Computed values

a (111) superlattice of perovskite CaTiO3 and CaHfO3, 2 and 2 cation planes in turn, stress-free
functional: DFT (LDA)
remark: not checked against measurements
energy relative to 0.5 perovskite CaTiO3 + 0.5 perovskite CaHfO3: 68.4 meV per formula unit